[r²SCAN] HgCrNpO6 in C2/c: site moments (Cr) = 1.61 μB, site moments (Np) = 1.03 μB
[r²SCAN] rhombohedral Al3MnY2 in R-3m: site moments (Y) = -0.03 μB, site moments (Mn) = 3.73 μB, site moments (Al) = -0.05 μB
[r2SCAN+U] triclinic MgMnO12V4 in P1: site moments (Mn) = 3.38 μB
[r²SCAN] rhombohedral S2Sc2Y in R-3m: site moments (Sc) = 0.18 μB